Computed values

Ni5Pt3Mn2 [P4/mmm], Pd_{Ni} (site 2 of 3), x_Pd = 10% / WC / density of states within about 0.4 eV of the Fermi energy: 1.265 states/eV per atom / spin polarisation near the Fermi level: -11.82 % / net spin magnetisation per cell: 20.75 Bohr magnetons / maximum spin magnetic moment on a single atom: 3.559 Bohr magnetons
SrLaPt2P2 [P-3m1], (11-20) surface, 6.2 Å film / HISS (remark: doubtful: it includes the strain energy of another functional's geometry) / specific surface energy: 1.27 J m⁻²
Al6Cu5Rh [Cmmm], (010) face, 12.6 Å thick film / HISS (remark: doubtful: it includes the strain energy of another functional's geometry) / specific surface energy: 1.20 J m⁻²
Sm2SbO2 [I4/mmm] / r2SCAN / calculated bandgap energy: 0.00 eV